Calculated properties

| Formula | Space group | System | Method | Remark | Result |
|---|---|---|---|---|---|
| HfZrO4 | Pc | vacancy of O next to a vacancy of Zr, on the O site with 2 Hf + 1 Zr neighbours at a mean 2.11 Å, net spin 1 μB at charge +1 and 0 μB at charge 0, in a metastable form at charge 0 | HISS | the host also self-traps holes; such values missed their lab check | vertical transition energy for radiative hole capture, initial charge state 0 0.41 eV; vertical valence-band-to-defect transition energy, initial charge +1 3.80 eV |
| wurtzite GaN | P63mc | Mn on Ga's site next to a vacancy of N, net spin 4 μB at charge +1 and 5 μB at charge 0, in a metastable form at charge +1 | DD-r²SCAN | such values missed their lab check | vertical emission energy for recombination of a conduction band electron with the defect in charge state +1 1.94 eV; vertical photoionization energy for electron emission from charge state 0 3.29 eV; vertical transition energy for radiative hole capture, initial charge state 0 0.40 eV; vertical valence-band-to-defect transition energy, initial charge +1 1.76 eV |
| monoclinic Ga₂O₃ | - | complex of a zinc-on-gallium substitution and hydrogen in an interstitial position, Ga site with 4 O ligands, mean bond length 1.84 Å, net spin moment 1 μB when the charge is +1 and 0 μB when it is 0 | HSE06 | such energies were too low in their lab check | vertical emission energy for recombination of a conduction band electron with the defect in charge state +1 2.21 eV |
| monoclinic HfO2 | P21/c | Ti on Hf's site next to interstitial N, net spin 0 μB at charge +1 and 1 μB at charge 0, in a metastable form at charge +1 | HISS | a lower electronic state was found; one charge is never the lowest (negative U); such values missed their lab check | vertical emission energy for recombination of a conduction band electron with the defect in charge state +1 3.04 eV; vertical photoionization energy for electron emission from charge state 0 5.86 eV |
| 3C-SiC | F-43m | Ag on Si's site, net spin 3 μB at charge 0 and 2 μB at charge -1 | DD-r²SCAN | the spin is unsure; such values missed their lab check | vertical emission energy for recombination of a conduction band electron with the defect in charge state 0 0.56 eV; vertical photoionization energy for electron emission from charge state -1 1.08 eV; vertical transition energy for radiative hole capture, initial charge state -1 1.52 eV; vertical valence-band-to-defect transition energy, initial charge 0 2.05 eV |